DFT results

In-Ga-O in the amorphous phase (In:Ga at. ratio 2:1), In atom (bonded to 6 O at 2.13 to 2.25 Å) (the higher in coupling of 2 such), no defects, quench #4; r²SCAN with semicore states (remark: such values missed their lab check, which had only other elements; a learned potential made the glass; the sign means little, as η is near 1); quadrupole coupling C_Q of ¹¹⁵In: -76 MHz
amorphous In-Ga-Zn oxide (In:Ga:Zn = 1:4:1), 48 Ga atoms, defect-free, quenched sample 8; r²SCAN with semicore states (remark: such values missed their lab check; a learned potential made the glass); mean size of the quadrupole coupling C_Q of ⁷¹Ga (over all): 17.8 MHz; mean size of the quadrupole coupling C_Q of ⁷¹Ga (over the 30 bonded to 4 O): 17.1 MHz; mean size of the quadrupole coupling C_Q of ⁷¹Ga (over the 14 bonded to 5 O): 17.5 MHz; mean size of the quadrupole coupling C_Q of ⁷¹Ga (over the 4 bonded to 6 O): 24.4 MHz
zincite (ZnO), Si atom occupying a Zn lattice site complexed with an Ag atom occupying a Zn lattice site, charge +1, C1 symmetry, local vibrational mode: the highest of 5, mainly a stretch of O-Si; DFT (r2SCAN) (remark: its lab check passed, but had no case like this); isotope shift of the harmonic wavenumber (³⁰Si in place of ²⁸Si at the defect's Si): -12.3 cm-1; isotope shift of the harmonic wavenumber (¹⁸O in place of ¹⁶O at an O 1.63 Å from the defect's Si): -26.6 cm-1
α-quartz SiO2 (P3221), Ir on Si's site, charge -1, spin 1, about C2 symmetry, nucleus: O with 1 Si at 1.60 Å and 1 Ir at 1.94 Å, 1.94 Å from the atom with the most spin, mean of 2 alike; DD-PBE0 on HSE06 geometries (remark: the sign means little, as η is near 1); quadrupole coupling eQVzz/h of ¹⁷O: 4.87 MHz
Σ9 (221) symmetric tilt boundary about [1-10] in fcc Al, with Hg on an Al site, 1 Hg/(0.48 nm² GB), tension ⊥ GB, T = 0 K, fixed lateral cell, 80-site bicrystal, min. width 5.6 Å, GB–GB distance 14 Å, ε vs. clean bicrystal length, tension > 0; DFT (r2SCAN) (remark: not fully relaxed; a rearranged structure's, as it has already given way in part); normal stress (at 18.75% strain): 4.9 GPa; normal stress (at 19.5% strain): 5.2 GPa; normal stress (at 21% strain): 5.3 GPa; normal stress (at 24% strain): 5.0 GPa; normal stress (at 27% strain): 5.3 GPa
orthorhombic ZrPbO3, Ru atom occupying a Zr lattice site, μ_i = μ_i(pure element) for every species; r²SCAN with HSE06 band edges (remark: not checked against measurements); formation energy with Fermi level in mid gap: 8.10 eV; most stable charge with Fermi level in mid gap: 0.00 e
the aqueous conversion of [Ti(C3H2O4)2(OH)2]²⁻ (octahedral, singlet, ligand bound by 4 carboxyl O) to [TiO(C3H2O4)2]²⁻ (square pyramidal, singlet, ligand bound by 4 carboxyl O), balanced by liquid water; ligand, in any protonation state: malonate; r²SCAN-D4/SMD//B3LYP-D4 with no outer waters (remark: not checked against measurements); standard Gibbs energy change at 25 °C: 10.0 kJ/mol
the reaction Al(C2H5)2(EtCp)* → Al(C2H5)2* + (EtCp)* on Al/Co-terminated CoAl(110); harmonic transition-state theory on rev-vdW-DF2 (remark: this method missed its lab check on barriers; an adsorbate's ring lies on the surface, and has nearly left its metal); log10 of the forward rate constant in s⁻¹ (200 °C): 8.3; log10 of the forward rate constant in s⁻¹ (300 °C): 9.3; log10 of the forward rate constant in s⁻¹ (400 °C): 10.1
a-InGaZnO (In:Ga:Zn = 10:1:1), O atom (bonded to 3 In and 1 Zn; 2.80 Å from the defect) at an O vacancy holding one H (charge -1; as H on metal; the missing O was bonded to 4 In; nearest metals In at 2.0 Å, In at 2.5 Å, In at 2.5 Å, Ga at 2.7 Å and In at 3.2 Å); DFT (r2SCAN) (remark: not checked against measurements; a learned potential made the glass; it may ionize in a larger cell; metals trap two of the electrons, and in HSE06 such forms are almost never as stable as charge +1; includes a lasting rearrangement of the glass; without the cell's charged background, about 0.2 eV higher per unit of positive charge; with the core hole its sign may differ); initial-state O 1s binding-energy shift (relative to its element's mean in the defect-free film): 0.19 eV; initial-state O 1s binding-energy shift (relative to the same atom without the defect): -0.11 eV
rutile SnO2 (P4_2/mnm), Ta atom occupying a Sn lattice site complexed with an Al atom occupying a Sn lattice site, charge +1, spin 1/2, about Cs symmetry, nucleus: Sn with 6 O at 2.01 to 2.21 Å, 2.21 Å from the atom with the most spin; r²SCAN on HSE06 geometries; net spin on the atom (in its Voronoi cell): -0.006 electrons
gallium segregated at the Mo(110)∥Ru(0001) coincidence interface, solute replaces Mo, solute–interface distance 1.2 Å, concentration 1 atom per 1.05 nm², surface meshes matched 15:16, azimuthal rotation 24.7°, epitaxial strains in Ru of 3% and 0.9%; DFT (r2SCAN) (remark: not checked against measurements; an idealized interface, with no sites tried inside the Ru); segregation energy from a substitutional site in bulk Mo (negative if bound): -0.31 eV
cubic BAs, Au interstitial defect; DD-RSH-CAM (remark: a lower state may be missing; not converged with the cell's size; spin-orbit coupling matters here, and is left out; less sure for a partly filled d or f shell; a charge may not be stable; this method missed its lab check); transition level above valence band (0/-1): 1.43 eV; transition level below conduction band (0/-1): 0.36 eV